Computed values

SiGe (No. 51), (001)-oriented surface, 22.2 Å film, hydrogen-capped by HSEsol → electron affinity 3.63 eV
HfZrSe4 (No. 13), nanosheet, 1 layer by rSCAN → electron affinity 5.10 eV
HfSnO4 (No. 65), (100)-oriented surface, 10.3 Å film by PBE → electron affinity 6.22 eV
Ga2NAs (No. 31), (100)-oriented surface, 3.6 Å film by PBEsol → electron affinity 3.56 eV
trirutile-type MgTa2O6, (001)-oriented surface, 18.5 Å film by PBE → electron affinity 4.73 eV
LiPbOI (No. 12), (010)-oriented surface, 6.1 Å film by r2SCAN+rVV10 → electron affinity 2.70 eV
Sr2NF, (11-20) film, about 8 Å thick ({110} on the underlying cubic axes), with Br for the outermost F by PBEsol → electron affinity 2.05 eV
Ga3P2As (P3m1), (11-20) surface, 5.9 Å film by PBE → electron affinity 4.82 eV
Hf2ZrS3Se3, neutral Zr-on-Hf antisite defect (Zr_Hf) (next to 5 S and 1 Se) in a sheet, 27-atom cell by PBE → electron affinity 5.12 eV
KMgSb (No. 186), (10-10)-oriented surface, 8.3 Å film by PBE0@PBE → electron affinity 1.37 eV
Pb3SSe2 (Immm), (001) surface, 19.2 Å film by LDA → electron affinity 4.58 eV
SnSSe (No. 8), nanosheet, 2 layers by PBE+D3(BJ) (remark: doubtful) → electron affinity 5.32 eV
alpha-V2O5, nanosheet, 2 layers by optB88-vdW → electron affinity 7.03 eV [measured: V2O5 (Pmmn): electron affinity = 6.46 eV]
MgZnO2 (No. 166), (11-20)-oriented surface, 7.6 Å film by PBE → electron affinity 3.85 eV
hexagonal Na3Sb, (0001)-oriented surface, 9.5 Å film by r2SCAN → electron affinity 1.84 eV [measured: Na3Sb (P63/mmc): electron affinity = 2.1 eV]
trigonal LiNbO3, (11-20)-oriented surface, 7.7 Å film by HSE06@PBE → electron affinity 3.75 eV [measured: LiNbO3 (R3c): electron affinity = 1.5 eV]